{"formula": "Ca2La2Rh3", "sg": "R-3m", "xc": "r2SCAN", "energy width ΔE of the hyperbolic window [eV]": 0.00, "mean ε2 over 800–2500 nm (interband only, no Drude term)": 36}
{"formula": "Sc3Pd2Al", "sg": "P4/mmm", "xc": "r2SCAN", "energy width ΔE of the hyperbolic window [eV]": 0.00, "mean ε2 over 800–2500 nm (interband only, no Drude term)": 29}
{"formula": "tetragonal Mg5PtZn4", "sg": "P4/mmm", "xc": "r2SCAN", "energy width ΔE of the hyperbolic window [eV]": 0.00, "mean ε2 over 800–2500 nm (interband only, no Drude term)": 76}
{"formula": "orthorhombic V6W5Ru", "sg": "Immm", "xc": "r2SCAN", "energy width ΔE of the hyperbolic window [eV]": 0.00, "mean ε2 over 800–2500 nm (interband only, no Drude term)": 40}